Simulation summary

At the MACE-MPA-0 (machine-learned potential) level, a neutral Mn vacancy in tetragonal CaMn$_4$Al$_8$ (I4/mmm) (26-atom supercell, referenced to the pure elements) shows an E$_f$ of 1.4 eV.

According to DFT-PBEsol, monoclinic Rb$_2$CaZn$_2$Se$_4$ (C2/m) (remark: without LO-TO splitting) has a top zone-centre optical mode of 245 cm⁻¹.

At the DFT-PBEsol level, hexagonal Y$_6$MnSn$_2$ (P$\bar{6}$2m) shows a transverse sound velocity v$_t$ of the polycrystalline aggregate of 2.287 km/s and a θ$_D$ from elastic constants of 253.7 K.

At the DFT-HSE06 level, monoclinic In$_8$Ga$_4$Sb$_5$P$_7$ (C2) shows a m$_e$* of 0.06 mₑ.

At the DFT (LDA) level, a Bi-on-Te substitution (next to 1 Hg and 3 Zn) in trigonal HgZn$_3$SeTe$_3$ (P3m1) (1 out of 12) (remark: doubtful: it includes the strain energy of another functional's geometry) shows a ΔE$_{sub}$ of 1.4 eV.

At the BEEF-vdW level, a (110) film of YScIrZn (slab thickness of about 10 Å) shows an E$_{vac}$ − E$_F$ of 3.5 eV.

At the DFT-HSE06 level, monoclinic Pb$_2$FeBiO$_6$ (C2/m) (remark: not the ground state; doubtful: it includes the strain energy of another functional's geometry) shows a formation energy per atom of -0.9 eV per atom.

At the SevenNet-0 (machine-learned potential) level, Ga2SeSTe (Cc) shows an average volume per atom of 29 Å³ per atom.